DFT results

r2SCAN run on trigonal NaMgAlH6 in P-31c finished: calculated bandgap = 4.2 eV
HSE06 run on cubic Be31GeTe32 in P-43m finished: calculated bandgap = 1.5 eV
HSE06 run on PbLa2TeO8 in P-1 finished: calculated bandgap = 2.9 eV
HSE06 run on monoclinic K2MgSn in P21/m finished: calculated bandgap = 0.3 eV